First-principles data

formula; case; theory; remark; IAO partial charge on Zn in the ground state [e]
amorphous In3GaZn2O8 with an amorphous HfO2 overlayer; "Zn atom (bonded to 3 O at 1.90 to 1.98 Å and 1 F at 1.99 Å; bonded to the added F; 1.4 Å into the amorphous In3GaZn2O8 from the interface) at an O vacancy with added F (charge +1; 0.6 Å into the amorphous In3GaZn2O8 from the interface) in a stack"; hybrid DFT (HSE06); "one small model of the interface; includes a wider rearrangement of the stack"; 1.53
amorphous InGaZnO4 with an amorphous HfO2 overlayer; "Zn atom (bonded to 4 O at 1.93 to 2.16 Å; 2.2 Å from the defect's centre; 6.8 Å into the amorphous InGaZnO4 from the interface) at an O vacancy (charge 0; 6.5 Å into the amorphous InGaZnO4 from the interface) in a stack"; hybrid DFT (HSE06); one small model of the interface; 1.51